Calculated properties

With PET-OMat-S (machine-learned potential), we obtain for NaBa3P (P6_3/mmc) an elastic stiffness coefficient c44 of 1.35 GPa, a highest Gamma-point phonon wavenumber of the calculated cell of 255.4 cm⁻¹ and a ν (Hill average) of 0.333.

Calculations on TaRhNiCu (I-4m2) with SevenNet-l3i5 (machine-learned potential) yield an elastic stiffness coefficient c44 of 71.22 GPa, a ν (Hill average) of 0.367, a vL (polycrystal) of 4.525 km s⁻¹, a polycrystalline transverse sound velocity of 2.073 km s⁻¹ and a Debye temperature (elastic) of 290.1 K.

Calculations on Mg3Pb4S3Se4 (R3m) with MACE-MPA-0 (machine-learned potential) yield an elastic stiffness coefficient c44 of 33.97 GPa and a ν (Hill average) of 0.301.

With PET-MAD-S 1.6 (machine-learned potential), we obtain for ordered BeSn0.5Si0.5Sb2 (I-4) an elastic stiffness coefficient c44 of 44.20 GPa, a highest Gamma-point phonon wavenumber of the calculated cell of 512.4 cm⁻¹, a ν (Hill average) of 0.241, a vL (polycrystal) of 4.455 km s⁻¹, a polycrystalline transverse sound velocity of 2.603 km s⁻¹ and a Debye temperature (elastic) of 289.3 K.

With PET-MAD-S 1.6 (machine-learned potential), we obtain for Ca6Cu2Au (P-31m) an elastic stiffness coefficient c44 of 15.22 GPa, a highest Gamma-point phonon wavenumber of the calculated cell of 189.3 cm⁻¹, a ν (Hill average) of 0.337, a vL (polycrystal) of 3.836 km s⁻¹, a polycrystalline transverse sound velocity of 1.904 km s⁻¹ and a Debye temperature (elastic) of 198.3 K.

With PET-OMat-S (machine-learned potential), we obtain for ScFe2Pt9 (P4/mmm) (remark: not the ground state) an elastic stiffness coefficient c44 of 109.4 GPa and a ν (Hill average) of 0.318.

With PET-OMat-S (machine-learned potential), we obtain for KScTe4 (P4/nbm) an elastic stiffness coefficient c44 of 9.92 GPa, a ν (Hill average) of 0.256, a vL (polycrystal) of 3.141 km s⁻¹, a polycrystalline transverse sound velocity of 1.798 km s⁻¹ and a Debye temperature (elastic) of 185.6 K.

Calculations on Mg2Ni4C (I41/amd) with MACE-MPA-0 (machine-learned potential) yield an elastic stiffness coefficient c44 of 62.46 GPa, a ν (Hill average) of 0.281, a vL (polycrystal) of 6.014 km s⁻¹, a polycrystalline transverse sound velocity of 3.320 km s⁻¹ and a Debye temperature (elastic) of 482.6 K.